Formula & Symmetry & Functional & Mean bond length between the Hf site and its 4 nearest neighbours [Å] \\
\hline
Hf3Si3N8 & C2 & DFT (PBEsol) & 2.081 \\
monoclinic In$_2$GeHfO$_7$ & Cm & DFT (PBEsol) & 1.959 \\
HfSiGe2 & Pm & DFT (PBE) & 2.774 \\
HfSi5N8 & Pm & DFT (PBEsol) & 1.971 \\